First-principles data

Q: What does r2SCAN+rVV10 give for the etch step *HfCl + HCl(g) → *HfCl-Cl + H (on 1 O), where Cl is shared with Hf (HCl splitting its H-Cl bond; once the site has reacted with 1 HCl) on adsorbate-free m-HfO2(-111) (1.31 nm² cell) (remark: the saddle covers only a later part of the step)?
A: The zero-point energy correction to the activation barrier, measured from the initial state of the path is 0.00 eV and the ΔZPE‡ (separated reactants → TS) is 0.14 eV.

Q: What does r2SCAN+rVV10 give for the reaction N-H* + PO(OMe)3 → N-PO(OMe)2* + MeOH (first ligand exchange) on (0001) surface of β-Si3N4 covered with NH2 (6.0 nm⁻²) and NH (6.0 nm⁻²) (1.50 nm² cell)?
A: The ZPE correction to the activation energy relative to the adsorbed state is -0.05 eV, the zero-point vibrational energy (ZPVE) correction to the transition state energy with respect to the isolated reactants is -0.04 eV, the change in zero-point energy upon adsorption, before any reaction is 0.01 eV and the vibrational zero-point energy of the separated products relative to the separated reactants is -0.06 eV.

Task: estimate the r2SCAN+rVV10 result for the reaction La-O-H* + SiH3(NiPr2) → La-O-SiH3* + HNiPr2 (next cycle's ligand exchange; following O-H* + LaCp3 → O-La(C5H5)2* + CpH and then O-La(C5H5)2* + H2O → O-La(C5H5)(OH)* + CpH and then O-La(C5H5)(OH)* + H2O → O-La(OH)2* + CpH; the grafted La is bonded to two O and two OH of the surface) on α-cristobalite SiO2(101) slab with 4.9 single Si–OH groups per square nanometer of surface (1.63 nm² cell) (remark: the reference surface relaxed to a lower form; the saddle may be that of another motion; the starting fragment isn't quite the equation's).
Answer: zero-point correction to the activation barrier (from an intermediate) 0.03 eV and zero-point vibrational energy (ZPVE) correction to the transition state energy with respect to the isolated reactants 0.02 eV

Q: What does r2SCAN+rVV10 give for the ligand transfer F* + Ga(NMe2)3 → NMe2* + GaF(NMe2)2, which hands NMe2 to a top Al atom (originally bonded to 2 O and 2 F) on a-Al2O3 with an areal fluorine density of 7.2×10¹⁴ cm⁻² (1.11 nm² cell) (remark: one patch of a glass that a learned potential made; the surface is metastable, as it has a lower form)?
A: The ZPE correction to the activation energy from the adsorbed state is 0.02 eV, the ΔZPE‡ (separated reactants → TS) is 0.03 eV, the ZPE correction to E_ads before reaction is 0 eV and the difference in zero-point vibrational energy between the separated products and the separated reactants is 0.00 eV.

Q: What does r2SCAN+rVV10 give for the reaction SiH2Cl* → SiH2* + Cl* (further dissociation; following SiH2Cl2 → SiH2Cl* + Cl*; the grafted Si is bonded to one Pt of the surface) on bare Pt(111) (1.07 nm² cell) (remark: its electronic state is in doubt)?
A: The ZPVE correction to the activation barrier is -0.03 eV and the ZPE correction to the reaction energy is -0.03 eV.

Q: What does r2SCAN+rVV10 give for the etch step (*Ge)(*GeF)(*Si)SiF → the surface without it + SiF2(g) (SiF2 leaving, with its neighbour's F; once the site has reacted with 1 F2) on bare p(2×2)-reconstructed Si0.5Ge0.5(100) with buckled dimers (1.22 nm² cell) (remark: it's only for a move to another site; one random arrangement of the alloy; the saddle may be that of another motion)?
A: The ZPE correction to E_a is -0.08 eV.

Task: estimate the r2SCAN+rVV10 result for the reaction N-H* + TiBr4 → N-TiBr3* + HBr (first ligand exchange) on TiN(111) surface with every next-layer N site occupied by NH (0.93 nm² cell).
Answer: ZPE correction to the activation barrier, relative to the adsorbed state -0.02 eV, difference in zero-point energy between the transition state and the separated reactants -0.03 eV, ZPE(adsorbed state before reaction) − ZPE(separated reactants) -0.01 eV and zero-point vibrational contribution to the energy of reaction, from isolated reactants to isolated products -0.12 eV

Task: estimate the r2SCAN+rVV10 result for the etch step (*Ge)2(*GeBr)GeBr + HCl(g) → (*Ge)2GeBrCl + *GeHBr (HCl breaking the Ge-Ge dimer bond) on Ge(100)-(2×1), with one Br on each dimer atom (1.28 nm² cell).
Answer: zero-point energy correction to the barrier relative to the adsorbed reactant -0.08 eV, zero-point correction to the barrier measured from the separated reactants -0.06 eV, ΔE_ZPE of adsorption into the pre-reaction state 0.02 eV and zero-point energy difference, product minus isolated reactants 0.05 eV

Q: What does r2SCAN+rVV10 give for the reaction AsH3(g) → AsH2* + H* (dissociative adsorption; AsH2 goes to the Al atom and H to the As atom) at two bonded surface atoms (bare Al and bare As) on bare GaAs(110) surface (1.35 nm² cell)?
A: The ZPE correction to the activation barrier, relative to the adsorbed state is -0.10 eV, the difference in zero-point energy between the transition state and the separated reactants is -0.04 eV, the ZPE(adsorbed state before reaction) − ZPE(separated reactants) is 0.06 eV and the zero-point vibrational contribution to the energy of reaction, with the separated reactants as the zero of energy and the product as the final state is 0.01 eV.

Q: What does r2SCAN+rVV10 give for the ligand transfer F* + AlCl(CH3)2 → Cl* + AlF(CH3)2, which hands Cl to a top Ga atom (originally bonded to 3 F and 2 O) on fluorinated β-Ga2O3(010) with 11.6 F/nm² (1.37 nm² cell) (remark: the surface is metastable, as it has a lower form)?
A: The ZPE correction to the activation energy from the adsorbed state is -0.02 eV, the ΔZPE‡ (separated reactants → TS) is 0.06 eV and the ZPE correction to E_ads before reaction is 0.08 eV.

Task: estimate the r2SCAN+rVV10 result for the ligand transfer F* + BF2Cl → Cl* + BF3, which hands Cl to a top La atom (originally bonded to 9 F) on LaF3 (0001) surface (1.33 nm² cell).
Answer: ZPE correction to the activation energy from the adsorbed state 0.00 eV, ΔZPE‡ (separated reactants → TS) 0.04 eV, ZPE correction to E_ads before reaction 0.04 eV and difference in zero-point vibrational energy between the separated products and the separated reactants 0.03 eV

Q: What does r2SCAN+rVV10 give for the etch step (*Si)3CH + NF2(g) → (*Si)3C• + NHF2(g) (NF2• taking H) on 4H-SiC(000-1) surface with each topmost C atom terminated by one H atom (0.98 nm² cell) (remark: on the hexagonally stacked one of this polytype's two terraces)?
A: The zero-point energy correction to the barrier relative to the adsorbed reactant is -0.07 eV, the zero-point correction to the barrier measured from the separated reactants is -0.07 eV, the ΔE_ZPE of adsorption into the pre-reaction state is 0 eV and the vibrational zero-point energy of the separated products relative to that of the separated reactants is 0.06 eV.

Task: estimate the r2SCAN+rVV10 result for the reaction H* + H* → H2(g) (recombinative desorption) at two neighbouring top atoms (Al-H and Al-H) on AlN(0001) under H coverage (H on three top atoms in four, 1.00 nm² cell).
Answer: ZPVE correction to the barrier -0.04 eV and ΔZPE of the reaction to the separated products -0.15 eV

Task: estimate the r2SCAN+rVV10 result for the reaction AlHMe2 → AlMe2* + H* (dissociative adsorption) on clean tungsten (110) surface (1.13 nm² cell).
Answer: ZPE correction to the activation barrier, relative to the adsorbed state -0.06 eV, difference in zero-point energy between the transition state and the separated reactants -0.01 eV, ZPE(adsorbed state before reaction) − ZPE(separated reactants) 0.05 eV and zero-point vibrational contribution to the energy of reaction, with the separated reactants as the zero of energy and the product as the final state 0.03 eV

Q: What does r2SCAN+rVV10 give for the reaction SiH3* → SiH2* + H* (decomposition of an adsorbed fragment; the group's H moves to a surface C atom that is bonded to its site) at the two atoms of one dimer (C-SiH3 and bare C) on diamond(001)-2×1 with H on all other surface sites (1.01 nm² cell)?
A: The ZPVE correction to the activation barrier is -0.08 eV and the ZPE correction to the reaction energy is 0.08 eV.

Task: estimate the r2SCAN+rVV10 result for the etch step F2(g) → F (on a further Si) + F (on the site's neighbour Si), with the surface's Si-Si parted (the first reaction of F2 near the Si-Si chain bond of (*Si)(*SiF)2SiF) on (110)-oriented silicon in which every top surface atom carries one F atom (1.25 nm² cell).
Answer: zero-point energy correction to the barrier relative to the adsorbed reactant -0.03 eV, zero-point correction to the barrier measured from the separated reactants -0.01 eV, ΔE_ZPE of adsorption into the pre-reaction state 0.02 eV and zero-point energy difference, product minus isolated reactants 0.09 eV

Task: estimate the r2SCAN+rVV10 result for the reaction N-TaCl4* + NH2 → N-TaCl3(NH2)* + Cl (ligand's substitution by a radical; following N-H* + TaCl5 → N-TaCl4* + HCl; the grafted Ta is bonded to one N of the surface) on θ-TaN(0001) capped by a complete NH layer in place of the next N plane (0.89 nm² cell) (remark: its electronic state is in doubt).
Answer: ZPE correction to the activation barrier, relative to the adsorbed state 0.01 eV, difference in zero-point energy between the transition state and the separated reactants 0.17 eV, ZPE(adsorbed state before reaction) − ZPE(separated reactants) 0.16 eV and zero-point vibrational contribution to the energy of reaction, from isolated reactants to isolated products 0.15 eV

Q: What does r2SCAN+rVV10 give for the reaction NH3(g) → NH2* + H* (dissociative adsorption; NH2 goes to the Ga atom and H to the N atom) at two bonded surface atoms (bare Ga and bare N) on pristine GaN(10-10) surface with +1.5% strain applied in the surface plane (1.35 nm² cell)?
A: The ZPE correction to the activation barrier, relative to the adsorbed state is -0.14 eV, the difference in zero-point energy between the transition state and the separated reactants is -0.02 eV, the ZPE(adsorbed state before reaction) − ZPE(separated reactants) is 0.12 eV and the zero-point vibrational contribution to the energy of reaction, with the separated reactants as the zero of energy and the product as the final state is 0.07 eV.

Task: estimate the r2SCAN+rVV10 result for the etch step CF4(g) → CF3 (near the surface, with no covalent bond to it) + F (on 1 Ga) (CF4 breaking its C-F bond) on pristine GaP(110) surface (1.25 nm² cell).
Answer: ZPE correction to the activation energy from the adsorbed state -0.09 eV, ΔZPE‡ (separated reactants → TS) -0.08 eV and ZPE correction to E_ads before reaction 0.01 eV

Task: estimate the r2SCAN+rVV10 result for the reaction PH3(g) + CH3* → PH2* + CH4(g) (exchange with a surface group; the molecule's H atom bonds to the surface group's C atom, and the rest of the molecule stays on the surface) at a surface Ga atom on otherwise bare GaSb(110) (a neighbouring Sb bears H, 1.58 nm² cell).
Answer: ZPE correction to the activation barrier, relative to the adsorbed state -0.09 eV, difference in zero-point energy between the transition state and the separated reactants -0.01 eV, ZPE(adsorbed state before reaction) − ZPE(separated reactants) 0.07 eV and zero-point vibrational contribution to the energy of reaction, from isolated reactants to isolated products 0.06 eV

Q: What does r2SCAN+rVV10 give for the reaction OMe* → H2C=O* + H* (ligand's decomposition on a metal; following MeOH → OMe* + H) on clean tantalum (110) surface (1.23 nm² cell)?
A: The ZPVE correction to the activation barrier is -0.18 eV and the ZPE correction to the reaction energy is -0.17 eV.

Q: What does r2SCAN+rVV10 give for the reaction OH* + N2H4 → NHNH2* + H2O (surface group's replacement) on hydroxylated bixbyite Y2O3(111), with 3.1 bridging OH per nm² (1.94 nm² cell) (remark: the saddle covers only part of the step; the saddle may be that of another motion)?
A: The ZPE correction to the activation energy relative to the adsorbed state is -0.11 eV and the zero-point vibrational energy (ZPVE) correction to the transition state energy with respect to the isolated reactants is -0.09 eV.

Q: What does r2SCAN+rVV10 give for the reaction O-Ti(NMe2)3* → O-TiH(NMe2)2* + MeN=CH2 (β-hydride elimination; following O-H* + Ti(NMe2)4 → O-Ti(NMe2)3* + HNMe2; the grafted Ti is bonded to one O of the surface) on anatase TiO2(001) surface hydroxylated with 4.7 singly coordinated (terminal) OH per nm² (1.28 nm² cell) (remark: the saddle may be that of another motion; the starting surface has a lower form)?
A: The ZPVE correction to the activation barrier is -0.15 eV.

Task: estimate the r2SCAN+rVV10 result for the reaction I* + H* → HI(g) (recombinative desorption) at the two atoms of one dimer (Ge-I and Sn-H) on Cl-terminated Ge(001)-(2×1) except at the reaction site (2.56 nm² cell).
Answer: ZPVE correction to the activation barrier -0.06 eV and ΔZPE of reaction (to separated products) -0.06 eV